{"formula": "Ti5RuFe4", "sg": "No. 123", "case": "under uniaxial strain of +2.4% in the [110] direction", "xc": "r²SCAN", "volume per atom [A^3/atom]": 13}
{"formula": "Hf3NbCN2", "sg": "Imm2", "case": "-0.5% uniaxial strain along [001]", "xc": "SOGGA11", "volume per atom [A^3/atom]": 13}
{"formula": "Y3PbC", "sg": "Pm-3m", "case": "+0.8% biaxial strain in the (110) plane", "xc": "PET-MAD-S 1.6 (machine-learned potential)", "volume per atom [A^3/atom]": 24}
{"formula": "Ba2CdSe2F2", "sg": "No. 115", "xc": "r²SCAN", "volume per atom [A^3/atom]": 25}